DFT results

According to PBE+D3(BJ), ScSbSe2Te (R3m) has an atomic volume of 26 A^3/atom.